DFT results

Zr-Mn-Pt compound ZrMnPt2 in I-4m2 by r2SCAN meta-GGA -> Zr magnetic moment -0.18 μ_B, Mn magnetic moment 3.90 μ_B
Ti-Co-Zn compound Ti3Co2Zn in P4/mmm by r2SCAN meta-GGA -> PDOS(EF) of titanium 3d orbitals per eV per atom of Ti 0.72, PDOS(EF) of cobalt 3d orbitals per eV per atom of Co 0.19, PDOS(EF) of zinc 3d orbitals per eV per atom of Zn 0.013
Y6GeAs2S3 in C2/m by r2SCAN meta-GGA -> mean energy of the filled arsenic 4s states measured from the Fermi level -11.33 eV, 4p-projected electron count per As site in the occupied bands 3.9, mean energy of the filled arsenic 4p states measured from the Fermi level -3.19 eV, 3p-projected electron count per S site in the occupied bands 4.7, mean energy of the filled sulfur 3p states measured from the Fermi level -5.12 eV
Mg-Au-Zn compound Mg4AuZn in I422 by r2SCAN meta-GGA -> ρλ figure of merit along the worst transport axis 12.6 ×10⁻¹⁶ Ω m²
BaAg2Zn in R-3m by r2SCAN meta-GGA -> abs. cross section per particle volume (small sphere in water, 400–700 nm) 38 μm²/μm³, abs. cross section per particle volume (small sphere in water, 700–1350 nm) 5.4 μm²/μm³
K2InNpCl6 (potassium indium neptunium chloride) in C2/m by r²SCAN+rVV10 -> effective DOS Nv (T = 300 K) 1e+21 per cm³, energy separation to the next valence band of the same spin 0.09 eV, splitting between the highest spin-up and highest spin-down valence states 1.21 eV
SnB4S7 in Pmn21 by r2SCAN meta-GGA -> modulus of elasticity in shear 53.4 GPa, modulus of elasticity 123 GPa, Poisson ratio (ν) 0.15, density 3.28 g/cm3, hydrostatic bulk modulus 58.8 GPa, A^U 0.18
AuSn2 in I4/mcm by r2SCAN meta-GGA -> density of states at the Fermi level with spin-orbit coupling 0.36 per eV per atom
Pd12CuSn3 in P4/mmm by r2SCAN meta-GGA -> mean Pd Bader volume 16.0 Å^3, mean Cu Bader volume 11.6 Å^3, mean Sn Bader volume 15.4 Å^3
CrWF6 (chromium tungsten fluoride) in R-3 by r²SCAN+U -> m*_DOS (electrons) 7.0 m0, CB effective density of states at 300 K 4.6e+20 per cm³, energy separation to the next conduction band of the same spin 0.00 eV, exchange splitting between the conduction band minima of the two spin channels 0.90 eV, effective mass of holes 7.6 m0, effective hole mass for density of states calculations 6.4 m0
Hf2RhGa3 in Cm by r2SCAN meta-GGA -> ρλ figure of merit along the worst transport axis 23.5 ×10⁻¹⁶ Ω m²
Ca(BF4)2 in C2/m by r2SCAN meta-GGA -> mean Ca Bader volume 12.2 Å^3, mean B Bader volume 1.0 Å^3, mean F Bader volume 15.7 Å^3
Pd4GaAl3 in R-3m by r2SCAN meta-GGA -> interband ε2 at 0.5 eV 5.6, interband ε2 at 0.75 eV 2.0, interband ε2 at 1 eV 0.99, interband ε2 at 1.25 eV 0.60, interband ε2 at 1.5 eV 0.48, interband ε2 at 2 eV 1.1
Cu-Ag-Au-Zn compound CuAgAu4Zn2 in R-3m by r2SCAN meta-GGA -> interband ε2 at 3 eV 8.8, interband ε2 at 5 eV 5.0
ScFe2GeC in Cmcm by r2SCAN meta-GGA -> N(EF) 0.32 per eV per atom
CaMo5O8 (calcium molybdenum oxide) in P21/c by r²SCAN+U -> Mo–O nearest-neighbor distance 1.93 Å, Ca–O nearest-neighbor distance 2.33 Å
Sc-Cu-Au compound ScCu2Au in I4/mmm by r2SCAN meta-GGA -> interband ε2 at 0.5 eV 26, interband ε2 at 0.75 eV 25, interband ε2 at 1 eV 19, interband ε2 at 1.25 eV 21, interband ε2 at 1.5 eV 20, interband ε2 at 2 eV 12
W-Fe compound W2Fe in I4/mcm by r2SCAN meta-GGA -> PDOS(EF) of tungsten 5d orbitals per eV per atom of W 0.49, PDOS(EF) of iron 3d orbitals per eV per atom of Fe 0.72
Na2Co(H2P2O7)2·4H2O in P21/m by r²SCAN+U+rVV10 -> m*_DOS (electrons) 21 m0, CB effective density of states at 300 K 2.5e+21 per cm³, energy separation to the next conduction band of the same spin 0.82 eV, effective hole mass for density of states calculations 25 m0, effective DOS Nv (T = 300 K) 3.2e+21 per cm³, energy separation to the next valence band of the same spin 0.03 eV
Mg-Ga compound Mg3Ga2 in P4/mbm by r2SCAN meta-GGA -> interband ε2 at 3 eV 11, interband ε2 at 5 eV 2.4
Li2MnWO6 (lithium manganese tungsten oxide) in R3 by r²SCAN+U -> atomic volume 9.4 Å³ per atom
C4H4N6S4Zn in P212121 by r²SCAN+rVV10 -> dE_g/dP -99.8 meV/GPa, calculated band-gap deformation potential dE_g/d ln V 1.78 eV, calculated derivative of the smallest direct gap with respect to ln V 1.99 eV, hydrostatic bulk modulus 17.8 GPa
Sn5TeSe4 in C2/m by HSE06 hybrid DFT -> calculated energy band gap 0.00 eV; vs experiment: SnSe0.8Te0.2 (alloy, Pnma): optical gap 0.6 eV (298 K, Te content approximately 20%, near solubility limit)
CaPdCuZn in R3m by r2SCAN meta-GGA -> L* value 80, a* value 5, b* (CIELAB color) 4, C* 6
Fe-Al compound Fe5Al in Cmmm by r2SCAN meta-GGA -> relative change in magnetic moment per unit volumetric strain, (dM/M)/(dV/V) 0.68, hydrostatic bulk modulus 154 GPa
Rb3TlU2Te6 in C2/m by r²SCAN+rVV10 -> ΔHf -1.07 eV per atom
La-Pt-Au-Sn compound LaPtAuSn2 in P21/m by r2SCAN meta-GGA -> 5d-projected electron count per La site in the occupied bands 2.1, mean energy of the filled lanthanum 5d states measured from the Fermi level -2.37 eV, 4f-projected electron count per La site in the occupied bands 0.2, mean energy of the filled lanthanum 4f states measured from the Fermi level -1.66 eV, 5d-projected electron count per Pt site in the occupied bands 9.0, mean energy of the filled platinum 5d states measured from the Fermi level -3.82 eV
Ba2Cu3O6 (barium copper oxide) in Fmmm by r2SCAN meta-GGA -> ⟨q_Bader⟩(Ba) 1.62 e, ⟨q_Bader⟩(Cu) 1.11 e, ⟨q_Bader⟩(O) -1.09 e
Zr-Nb-Fe compound Zr2Nb3Fe in R-3m by r2SCAN meta-GGA -> relative change in magnetic moment per unit volumetric strain, (dM/M)/(dV/V) 2.15, hydrostatic bulk modulus 141 GPa
Ca-Pa-Rh compound Ca2PaRh2 in C2/c by r2SCAN meta-GGA -> abs. cross section per particle volume (small sphere in water, 400–700 nm) 16 μm²/μm³, abs. cross section per particle volume (small sphere in water, 700–1350 nm) 5.6 μm²/μm³
Ca4ScS5 (calcium scandium sulfide) in I4/mmm by r2SCAN meta-GGA -> unscreened plasma frequency 2.36 eV, Fermi-surface rms average of vF 4.90 ×10⁵ m/s, ρ0 × λ 45.1 ×10⁻¹⁶ Ω m², min. plasma freq. 0.82 eV, largest principal value of ωp 2.84 eV, ρλ along the most favorable axis 31.8 ×10⁻¹⁶ Ω m²
K3CeSc3Se8 (potassium cerium scandium selenide) in R-3m by r²SCAN+SOC -> SOC-induced valence-band spin splitting 0.00 meV, coefficient α of the SOC-induced valence-band spin splitting 0.00 eV Å, energy separation of the spin-split conduction bands 0.00 meV, spin-splitting coefficient αCB 0.00 eV Å